Formula, Symmetry, Case, Functional, Remark, Result
stannite Cu2ZnSiTe4, I-42m, -, BEEF-vdW, -, lowest optical phonon at the zone centre (negative if imaginary) 43.53 cm⁻¹
ZnIn2HfO6, "R3, no. 146", in the unit cell of ZnIn2GeO6, HISS, -, computed smallest direct gap 5.476 eV
SiGe3S8, P1, -, HSE06+D3(BJ), -, computed band gap 3.4 eV
Nb2CuCS2, "P3m1, no. 156", under an applied pressure of 7.5 GPa, PBEsol, without LO-TO splitting, highest zone-center phonon 676 cm⁻¹